ordered ZnSe0.5Te0.5 in I-42d, #122
functional: Stillinger-Weber (force field)
average volume per atom: 25.6 Å^3/atom

Ruddlesden-Popper K3Ni2F7, Cs_K defect (9-fold site), 1 in 6
functional: PBEsol
remark: not the ground state
substitutional energy: 0.34 eV

Co2In3 in P-3m1, #164, neutral V_Co defect, 30-atom cell
functional: r²SCAN
remark: doubtful: the cells may differ in a second way, such as a distortion that only some of them made, so their differences needn't come from the stated change
density of states within about 0.4 eV of the Fermi energy: 0.553 states/eV per atom
spin polarization around the Fermi energy: -44.75 %
total spin magnetic moment of the cell: 12.34 μ_B
largest on-site spin moment: 1.514 μ_B

AgCu6 in R-3, #148
functional: PET-MAD-S 1.6 (machine-learned potential)
K0: 126 GPa

La4TeSe2S5 in P1, #1
functional: PET-OMAD-S (machine-learned potential)
K0: 51 GPa

Sc2GaSn3 in I41/amd, #141, (001) surface, 22.6 Å film
functional: PBEsol
workfunction: 4.09 eV

Rb3CrF6 in Fm-3m
functional: r²SCAN
average volume per atom: 18.4 Å^3/atom

B2 iron monoaluminide, Cu_Al defect, 1 in 16
functional: PBEsol
unit-cell parameter a: 2.844 Å
⟨dNN⟩ (dopant site, 8-fold coordination): 2.409 Å
relative change in volume per atom: -0.199 %

Co3PdNi in R3m, Fe substituting for Co (next to 9 Co and 3 Ni), 16.7% Fe
functional: PBEsol
unit-cell parameter a: 2.546 Å
lattice parameter c: 30.72 Å
⟨dNN⟩ (dopant site, 12-fold coordination): 2.511 Å
relative change in volume per atom: 0.639 %

La3In2, (010) film, about 7 Å thick, with Al for the outermost In
functional: PBEsol
mean NN distance: 2.967 Å
distance between the outermost atomic planes: 6.120 Å
separation between a replacement atom and the closest atom in the rest of the thin film: 2.720 Å

La3NbO7 in C2221, Sn substituting for Nb, 1 in 4
functional: r²SCAN
unit-cell parameter a: 7.779 Å
b-axis length: 11.05 Å
lattice parameter c: 7.849 Å
⟨dNN⟩ (dopant site, 6-fold coordination): 2.079 Å
relative change in volume per atom: 0.378 %

Cd3Hg3S5Te in P3m1, #156, Ga_Hg defect (site 3 of 3), 1 in 9
functional: LDA
remark: doubtful
total spin magnetic moment of the cell: 0.000 μ_B
largest on-site spin moment: 0.000 μ_B

Hf2Fe3Al in P63/mmc
functional: PBEsol
density of states within about 0.4 eV of the Fermi energy: 0.663 states/eV per atom
spin polarization around the Fermi energy: 4.43 %
largest on-site spin moment: 1.439 μ_B

rhombohedral beta-CuCNS, W_Cu defect, 1 in 8
functional: r²SCAN
substitutional energy: 4.32 eV

CrNbCN in R3m, #160, (11-20) surface, 9.2 Å film
functional: PBEsol
workfunction: 4.10 eV

ZrTiSn in I4/mmm, #139, (001) surface, 7.8 Å film
functional: PBEsol
density of states within about 0.2 eV of the Fermi energy: 1.359 states/eV per atom
spin polarization around the Fermi energy: -12.38 %
largest on-site spin moment: 0.305 μ_B